Si₄C₃Ge (space group #25), (001)-plane biaxial strain: -1% / MS-B86bl (remark: doubtful) / elastic strain energy: 2.528 meV per atom
RbTaF₆ (rubidium tantalum fluoride) (space group #225), uniaxial strain ∥ [001]: +2% / WC / elastic strain energy: 1.188 meV per atom / uniaxial stress (tension positive): 0.635 GPa
Mg₃HgS₄ (magnesium mercury sulfide) (space group #215), uniaxial strain ∥ [001]: -0.75% / PET-OMAD-S (machine-learned potential) / elastic strain energy: 0.097 meV per atom / uniaxial stress (tension positive): -0.186 GPa
BeHF (space group I212121), -3% biaxial strain in the (100) plane, other dimensions held / MS1 / elastic strain energy: 5.350 meV per atom / average in-plane stress (σxx + σyy)/2 (tensile > 0): -2.156 GPa
Al3NPAs (space group P3m1), +1% uniaxial strain along [1-100] / vdW-DF2 / elastic strain energy: -0.198 meV per atom / uniaxial stress (tension positive): -0.535 GPa
rock-salt ScSe (space group Fm-3m), -2% biaxial strain in the (001) plane / MACE-MPA-0 (machine-learned potential) / elastic strain energy: 11.07 meV per atom / average in-plane stress (σxx + σyy)/2 (tensile > 0): -4.673 GPa
In₄GaAs₃Sb₂ (space group #160), (112̄0)-plane biaxial strain: +1% / optB88-vdW / elastic strain energy: 1.560 meV per atom / average in-plane stress (σxx + σyy)/2 (tensile > 0): 0.767 GPa
rutile MgF2 (space group P42/mnm), +4.5% shear strain between [001] and [110] / LDA / elastic strain energy: 3.611 meV per atom / shearing stress (τ): 2.461 GPa
cubic BAs (space group #216), +3.38% [110]/[001] shear strain / PBEsol / elastic strain energy: 7.251 meV per atom / shearing stress (τ): 5.070 GPa
Ag₅Sn intermetallic (space group #189), +2% biaxial strain in (0001), no Poisson relaxation / PET-OMat-S (machine-learned potential) / elastic strain energy: 7.656 meV per atom / average in-plane stress (σxx + σyy)/2 (tensile > 0): 3.044 GPa
Ca₂InSbO₆ (space group #12), +1.6% biaxial strain in (100), no Poisson relaxation / r2SCAN / elastic strain energy: 7.629 meV per atom / average in-plane stress (σxx + σyy)/2 (tensile > 0): 5.797 GPa
10H-SiC (space group #156), (101̄0)-plane biaxial strain: +0.5% / PET-OMat-S (machine-learned potential) / elastic strain energy: 0.869 meV per atom / average in-plane stress (σxx + σyy)/2 (tensile > 0): 2.624 GPa